Calculated properties

formula; symmetry; functional; cell volume per atom [Å³ per atom]
rhombohedral BiIrO3; R-3; r²SCAN+rVV10; 14.2